crystal	space group	case	theory	remark	oxygen-17 hyperfine interaction tensor eigenvalue closest to zero [MHz]	intermediate-magnitude principal value of the ¹⁷O hyperfine tensor [MHz]	largest-magnitude principal value of the ¹⁷O hyperfine tensor [MHz]	core spin-polarisation contribution to A_iso(¹⁷O) [MHz]
HfO2	Pca21	Ti on Hf's site next to Y on Hf's site, charge 0, spin 1/2, about C1 symmetry, nucleus: O with 1 Ti at 1.88 Å, 1 Hf at 2.22 Å and 1 Y at 2.55 Å, 2.25 Å from the atom with the most spin	HSE06	a lower, rearranged state exists; the electron may be partly the host's own	10.9	12.4	-168	52.6
θ-alumina	No. 12	defect pair of the aluminum vacancy and nitrogen at the oxygen position (V_{Al}–N_{O}), charge -3, spin 1/2, on the Al site with 4 O at a mean 1.77 Å and the O site with 3 Al at a mean 1.83 Å, about Cs symmetry, nucleus: O with 4 Al at 1.78 to 2.06 Å, 2.56 Å from the atom with the most spin	HSE06	-	-9.00	-9.06	-19.2	2.16